LDA gives W5MoAlNi in Pmm2 a D(E) averaged from about 0.4 eV below to about 0.4 eV above E_F of 0.674 states/eV per atom.

MS0 gives BLa2Pd6 in No. 164 a D(E) averaged from about 0.4 eV below to about 0.4 eV above E_F of 0.294 states/eV per atom.

HSE06 gives Sb substituting for Sn (site 5 of 5) in Sn5Ge4Si in Cm (4% Sb) a D(E) averaged from about 0.4 eV below to about 0.4 eV above E_F of 0.127 states/eV per atom.

r²SCAN gives Ta_Zr in InIr2Zr in No. 123 (1 in 8) a D(E) averaged from about 0.4 eV below to about 0.4 eV above E_F of 0.365 states/eV per atom.

SOGGA11 gives Al5Co2 in No. 194 a D(E) averaged from about 0.4 eV below to about 0.4 eV above E_F of 0.301 states/eV per atom.

r²SCAN predicts that Zr_Y (14-fold site) in In2PtY6 in No. 189 (1 in 18) has a D(E) averaged from about 0.4 eV below to about 0.4 eV above E_F of 1.205 states/eV per atom.

AM05 gives Na_Al in NiAs-type aluminum arsenide in No. 194 (6.25% Na) a D(E) averaged from about 0.4 eV below to about 0.4 eV above E_F of 0.335 states/eV per atom.

r²SCAN predicts that Hf_W in Mo3N5TaW in No. 156 (1 in 4) has a D(E) averaged from about 0.4 eV below to about 0.4 eV above E_F of 0.437 states/eV per atom.

vdW-DF3-opt2 gives RhSn4 in I41/acd (remark: doubtful) a D(E) averaged from about 0.4 eV below to about 0.4 eV above E_F of 0.394 states/eV per atom.

rev-vdW-DF2 gives Rh5PdSe8 in F222 a D(E) averaged from about 0.4 eV below to about 0.4 eV above E_F of 0.546 states/eV per atom.

HSE03 predicts that GdIn in R-3m has a D(E) averaged from about 0.4 eV below to about 0.4 eV above E_F of 0.578 states/eV per atom, a spin polarisation of the electronic states near the Fermi level of 18.25 % and a maximum local spin moment of 7.201 Bohr magnetons.

r²SCAN gives Ag_Au (site 1 of 3) in Au4Ge3MgSr2 in No. 115 (1 in 16) a D(E) averaged from about 0.4 eV below to about 0.4 eV above E_F of 0.375 states/eV per atom.

HSE12 predicts that Cd_Ag in Ag2Pd9Pt in No. 123 (1 in 4) has a D(E) averaged from about 0.4 eV below to about 0.4 eV above E_F of 0.733 states/eV per atom.

LDA gives Bi_Sn (next to 2 Ge and 2 Sn) in Ge3Sn2 in No. 5 (1 in 12) a D(E) averaged from about 0.4 eV below to about 0.4 eV above E_F of 0.151 states/eV per atom.

HSE06 gives Ge7Ir5 in No. 107 a D(E) averaged from about 0.4 eV below to about 0.4 eV above E_F of 0.325 states/eV per atom.

PBEsol predicts that V_Ga^{0} in GaInMg2 in No. 123 (32-atom cell) has a D(E) averaged from about 0.4 eV below to about 0.4 eV above E_F of 0.395 states/eV per atom.

HSE06 predicts that a neutral Rh-on-Ag antisite in Ba8RhPtAg2 in P2/m (24-atom cell) has a D(E) averaged from about 0.4 eV below to about 0.4 eV above E_F of 0.510 states/eV per atom.

r2SCAN+rVV10 gives Ce4Rh12Si in No. 229 a D(E) averaged from about 0.4 eV below to about 0.4 eV above E_F of 0.897 states/eV per atom.

PBEsol+U gives Cl_B in Cr2B (dichromium boride) in No. 140 (12.5% Cl) a D(E) averaged from about 0.4 eV below to about 0.4 eV above E_F of 0.800 states/eV per atom.

HSE06 gives Au_Al in Al12Mn in No. 204 (8.33% Au) a D(E) averaged from about 0.4 eV below to about 0.4 eV above E_F of 0.337 states/eV per atom.

SG4 predicts that Ge_Cu in CuO2Sr in No. 63 (1 in 8) has a D(E) averaged from about 0.4 eV below to about 0.4 eV above E_F of 0.198 states/eV per atom.

MS0 gives Mo_Ti (site 3 of 4) in N8Nb3Ti4V in No. 8 (1 in 12) a D(E) averaged from about 0.4 eV below to about 0.4 eV above E_F of 0.410 states/eV per atom.

HISS predicts that B2NbO6Sr in No. 148 has a D(E) averaged from about 0.4 eV below to about 0.4 eV above E_F of 0.243 states/eV per atom.

r²SCAN predicts that Pb_Tl in TlTe (thallium monotelluride) in No. 15 (1 in 16) (remark: doubtful) has a D(E) averaged from about 0.4 eV below to about 0.4 eV above E_F of 0.176 states/eV per atom.

LDA gives V_Mo^{0} in MoN4Sc3 in No. 13 (32-atom cell) a D(E) averaged from about 0.4 eV below to about 0.4 eV above E_F of 0.213 states/eV per atom.

mBEEF predicts that Vac_In^{0} in InPtV6 in No. 200 (32-atom cell) has a D(E) averaged from about 0.4 eV below to about 0.4 eV above E_F of 1.207 states/eV per atom.

BEEF-vdW gives V_Mn^{0} (site 3 of 4) in Hf3Mn8Nb in No. 160 (36-atom cell) a D(E) averaged from about 0.4 eV below to about 0.4 eV above E_F of 1.216 states/eV per atom, a spin polarisation of the electronic states near the Fermi level of 21.03 %, a net spin magnetization integrated over the cell of 14.44 Bohr magnetons and a maximum local spin moment of 1.204 Bohr magnetons.

HSE06 predicts that V_C^{0} in Zr2C (dizirconium carbide) in No. 164 (27-atom cell) has a D(E) averaged from about 0.4 eV below to about 0.4 eV above E_F of 0.585 states/eV per atom.

HSE06 gives Pd14SnTi in No. 123 a D(E) averaged from about 0.4 eV below to about 0.4 eV above E_F of 0.628 states/eV per atom.

HSE06 gives V_Al^{0} (8-fold site) in Al2Cu2Pt in No. 156 (30-atom cell) a D(E) averaged from about 0.4 eV below to about 0.4 eV above E_F of 0.282 states/eV per atom.

r²SCAN predicts that V_Ir^{0} (site 3 of 4) in Ir9Ta2Zr in No. 123 (24-atom cell) has a D(E) averaged from about 0.4 eV below to about 0.4 eV above E_F of 0.557 states/eV per atom.

MVS gives bcc chromium a D(E) averaged from about 0.4 eV below to about 0.4 eV above E_F of 0.741 states/eV per atom.